Calculated properties

Compound & Space group & Case & Functional & Remark & Result \\
\hline
CaFeCoSi2 & I-4m2, No. 119 & - & BEEF-vdW & - & calculated energy gap 0.00 eV \\
MoP2 & C2/m & +1.5% biaxial strain in the (001) plane & PBEsol & - & lowest Γ-point phonon frequency excluding acoustic modes (imaginary reported as negative) 177.5 cm⁻¹ \\
antiperovskite OPbSr$_{3}$ & - & -1% biaxial strain in the (110) plane & PET-OMAD-S (machine-learned potential) & - & E$_{strain}$ 1.791 meV atom⁻¹; mean in-plane stress σ$_{∥}$ (positive = tensile) -1.091 GPa \\
KSbZn & F$\bar{4}$3m & - & mTASK & doubtful: the gap is so narrow that the bands may be inverted & CBM effective mass 0.02 m_e \\
AgBaC$_{2}$ & P4/mmm & - & WC & doubtful & average band velocity magnitude at E$_{F}$ 2.477 10⁵ m/s \\
Cd2GaPN4 & Pmn21 & - & r2SCAN+rVV10 & - & calculated energy gap 1.08 eV \\
Al$_{4}$BaRhSi$_{2}$ & P4/mmm & - & HSE12s & - & electronic density of states near the Fermi level (within about 0.2 eV) 0.212 states/eV per atom \\
B7NP6 & I-4m2 & - & r2SCAN+rVV10 & - & direction-averaged hole mass m$_{h}$ (harmonic mean) 0.300 m_e \\
HfZr5N6 & P-6m2 & - & r2SCAN & - & lattice parameter a 3.178 Å; lattice parameter c 16.44 Å; ρ 8.298 g/cm³; mean NN distance 2.286 Å \\
Al$_{3}$CoTa$_{2}$ & R$\bar{3}$m & - & r2SCAN+rVV10 & - & V/N 14.5 Å3/atom \\
As$_{4}$MgNa$_{2}$Rb$_{2}$Zn$_{3}$ & Fmm2 & - & HSE06 & - & lowest Γ-point phonon frequency excluding acoustic modes (imaginary reported as negative) 68.41 cm⁻¹ \\
GeYZn$_{2}$ & P4/mmm & +2.4% biaxial strain in the (001) plane & MN12-SX & - & electronic density of states near the Fermi level (within about 0.2 eV) 0.269 states/eV per atom; average band velocity magnitude at E$_{F}$ 10.44 10⁵ m/s \\
AlIn$_{3}$Ta$_{6}$Zn$_{2}$ & I4mm & - & r2SCAN+D3(BJ)+SOC & - & electronic density of states near the Fermi level (within about 0.4 eV) 0.362 states/eV per atom \\
SrO4Br2 & Ccce & on the lattice of SrO4Cl2 & HSE06+BSE & - & E$_{B}$ of the lowest-lying direct exciton 1.843 eV \\
B$_{2}$BeC$_{2}$ & Pnnm & - & OFR2 & - & ΔH$_{f}$ 0.01 eV per atom \\
H$_{6}$K$_{2}$MgZn & Fm$\bar{3}$m & - & r2SCAN & - & V/N 11.9 Å3/atom \\